Co₃Ni₃Cu₂ [#25], (1,1) superlattice | r2SCAN-L | magnetic moment per atom: 0.8 μB per atom
Fe₃CoPdPt [#10], (1,1) superlattice | DFT-PBEsol | magnetic moment per atom: 1.8 μB per atom
FeCo₃Al₂ [#123] | DFT-PBEsol | magnetic moment per atom: 0.8 μB per atom
Sr2MnZnO2S2 [P3m1] | DFT-r2SCAN | magnetic moment per atom: 0.6 μB per atom
MnVFeSi [#216], (1,1) superlattice | PBEsol+SOC (remark: not the ground state) | magnetic moment per atom: 0.8 μB per atom
MnNi₂Pd₂Cu₃ [#99], (1,1) superlattice | PBEsol+SOC | magnetic moment per atom: 0.5 μB per atom
Cs₂MoI₃Br₃ [#164], (2,2) superlattice | DFT-HSE06 | magnetic moment per atom: 0.2 μB per atom
ordered V₃Al₀.₅Ga₀.₅ [#200], (1,1) superlattice | DFT-r2SCAN (remark: doubtful) | magnetic moment per atom: 0.4 μB per atom